Within detailed balance with unit sticking on rev-vdW-DF2, AlClI₂ surface species on a Ni₂Al₃(101̄1) slab with aluminum termination (remark: this method missed its lab check on binding energies) is found to have a common logarithm of the desorption rate coefficient k_des in s⁻¹ at 200 °C of -12.4, a common logarithm of the desorption rate coefficient k_des in s⁻¹ at 300 °C of -7.3 and a common logarithm of the desorption rate coefficient k_des in s⁻¹ at 400 °C of -3.8.
Within detailed balance with unit sticking on rev-vdW-DF2, tmeda adsorbed on Al-terminated NiAl(100) (tmeda: tetramethylethylenediamine) (remark: this method missed its lab check on binding energies) is found to have a common logarithm of the desorption rate coefficient k_des in s⁻¹ at 200 °C of 1.8, a common logarithm of the desorption rate coefficient k_des in s⁻¹ at 300 °C of 4.9 and a common logarithm of the desorption rate coefficient k_des in s⁻¹ at 400 °C of 7.0.
Rh(CH2CHCHCH2)Cp adsorbed on Rh(100) was studied in detailed balance with unit sticking on optB88-vdW//rev-vdW-DF2 (remark: the same calculation in rev-vdW-DF2 missed its lab check on binding energies; an adsorbate's ring lies on the surface, and has nearly left its metal), where its common logarithm of the desorption rate coefficient k_des in s⁻¹ at 200 °C equals -23.6, its common logarithm of the desorption rate coefficient k_des in s⁻¹ at 300 °C equals -16.3 and its common logarithm of the desorption rate coefficient k_des in s⁻¹ at 400 °C equals -11.2.
SiCl₂F₂ adsorbed on the Si/Ti-terminated Ti₅Si₃(0001) surface was studied in detailed balance with unit sticking on r2SCAN+rVV10//rev-vdW-DF2 (remark: the same calculation in rev-vdW-DF2 missed its lab check on binding energies; run without spin, with rev-vdW-DF2's change with spin added; the program warned about an electronic state), where its common logarithm of the desorption rate coefficient k_des in s⁻¹ at 200 °C equals -6.4, its common logarithm of the desorption rate coefficient k_des in s⁻¹ at 300 °C equals -2.4 and its common logarithm of the desorption rate coefficient k_des in s⁻¹ at 400 °C equals 0.4.
SiH₃OC(CH₃)(CHC(CH₃)(O))/Ir(100) was studied in detailed balance with unit sticking on r2SCAN+rVV10//rev-vdW-DF2 (remark: the same calculation in rev-vdW-DF2 missed its lab check on binding energies; a lower, chelated state may have been missed), where its common logarithm of the desorption rate coefficient k_des in s⁻¹ at 200 °C equals -7.3, its common logarithm of the desorption rate coefficient k_des in s⁻¹ at 300 °C equals -2.6 and its common logarithm of the desorption rate coefficient k_des in s⁻¹ at 400 °C equals 0.6.
Within detailed balance with unit sticking on r2SCAN+rVV10//rev-vdW-DF2, CH₃CH(CH₃)NCCH₂(ads) on the mixed Ni–Si termination of NiSi(010) (unit cell edges b < a < c) (remark: the same calculation in rev-vdW-DF2 missed its lab check on binding energies) is found to have a common logarithm of the desorption rate coefficient k_des in s⁻¹ at 200 °C of -15.3, a common logarithm of the desorption rate coefficient k_des in s⁻¹ at 300 °C of -9.3 and a common logarithm of the desorption rate coefficient k_des in s⁻¹ at 400 °C of -5.1.
AlH2(dmap) adsorbed on Ni(111) (dmap: 1-dimethylamino-2-propoxide) was studied in detailed balance with unit sticking on r2SCAN+rVV10//rev-vdW-DF2 (remark: the same calculation in rev-vdW-DF2 missed its lab check on binding energies; some starts fell apart, so it may be short-lived), where its common logarithm of the desorption rate coefficient k_des in s⁻¹ at 200 °C equals -11.0, its common logarithm of the desorption rate coefficient k_des in s⁻¹ at 300 °C equals -6.0 and its common logarithm of the desorption rate coefficient k_des in s⁻¹ at 400 °C equals -2.5.
Within detailed balance with unit sticking on rev-vdW-DF2, AlCp adsorbed on Al/Cu-terminated θ-CuAl2(101) (remark: this method missed its lab check on binding energies) is found to have a common logarithm of the desorption rate coefficient k_des in s⁻¹ at 200 °C of -0.8, a common logarithm of the desorption rate coefficient k_des in s⁻¹ at 300 °C of 2.1 and a common logarithm of the desorption rate coefficient k_des in s⁻¹ at 400 °C of 4.0.
RuCl₃ adsorbed on the Al/Ru-terminated RuAl(110) surface was studied in detailed balance with unit sticking on optB88-vdW//rev-vdW-DF2 (remark: the same calculation in rev-vdW-DF2 missed its lab check on binding energies; some starts fell apart, so it may be short-lived), where its common logarithm of the desorption rate coefficient k_des in s⁻¹ at 200 °C equals -32.0, its common logarithm of the desorption rate coefficient k_des in s⁻¹ at 300 °C equals -23.1 and its common logarithm of the desorption rate coefficient k_des in s⁻¹ at 400 °C equals -17.0.
Mo(CH2CHCH2)Cp(CO)2 adsorbed on Mo(111) was studied in detailed balance with unit sticking on r2SCAN+rVV10//rev-vdW-DF2 (remark: the same calculation in rev-vdW-DF2 missed its lab check on binding energies; some starts fell apart, so it may be short-lived), where its common logarithm of the desorption rate coefficient k_des in s⁻¹ at 200 °C equals -39.2, its common logarithm of the desorption rate coefficient k_des in s⁻¹ at 300 °C equals -28.7 and its common logarithm of the desorption rate coefficient k_des in s⁻¹ at 400 °C equals -21.4.
the Si-terminated HfSi(210) slab with SiBr₃CH₃ adsorbed (bulk axes b < c < a) was studied in detailed balance with unit sticking on optB88-vdW//rev-vdW-DF2 (remark: the same calculation in rev-vdW-DF2 missed its lab check on binding energies), where its common logarithm of the desorption rate coefficient k_des in s⁻¹ at 200 °C equals 7.1, its common logarithm of the desorption rate coefficient k_des in s⁻¹ at 300 °C equals 8.7 and its common logarithm of the desorption rate coefficient k_des in s⁻¹ at 400 °C equals 9.8.